Computed values

Q: What does HSE06 hybrid DFT give for In substituting for Tl in TlPdF3 [Pm-3m] (1 in 8)?
A: The density of states within about 0.4 eV of the Fermi level is 0.230 states/eV per atom.

Q: What does SG4 give for a (110) slab of La2Mg [No. 123] (t_film = 5.3 Å) (remark: doubtful: it includes the strain energy of another functional's geometry)?
A: The surface energy is 0.85 J/m².

Task: estimate the r2SCAN meta-GGA result for a (111) slab of Fe3W [No. 221] (t_film = 6.2 Å) (remark: doubtful).
Answer: work function 5.08 eV

Task: estimate the DFT (PBEsol) result for the (110) surface of Sc6Se5 [C2/m] (10.8 Å film).
Answer: work function 3.00 eV

Q: What does SevenNet-l3i5 (machine-learned potential) give for F substituting for O (site 1 of 3) in CdGa2O4 [Ama2] (1 in 24)?
A: The substitution energy is -0.98 eV.

Q: What does N12 give for a neutral Mo-on-As antisite in Mo2AsP [No. 187] (36-atom simulation cell)?
A: The density of states within about 0.4 eV of the Fermi level is 0.493 states/eV per atom.

Q: What does MS0 give for O substituting for F (6-fold site) in Rb3NiF7 [P4/mbm] (1 in 28)?
A: The net spin moment of the cell is 1 μB.

Q: What does DFT (PBEsol) give for ScMnS2 [P4/mmm]?
A: The calculated band gap is 0.00 eV.

Q: What does MVS give for Sn2PtLa [No. 11]?
A: The density of states within about 0.4 eV of the Fermi level is 0.351 states/eV per atom.

Task: estimate the PBEsol+SOC result for Pb (metallic lead) [No. 141].
Answer: density of states within about 0.4 eV of the Fermi level 0.589 states/eV per atom

Q: What does r2SCAN+rVV10 give for W substituting for Ge in HfGeO4 [I41/a] (1 in 4)?
A: The substitution energy is 1.04 eV.

Q: What does DFT (PBEsol) give for Pb substituting for Si in thortveitite (Sc2Si2O7) [C2/m] (1 in 6)?
A: The substitution energy is 7.32 eV.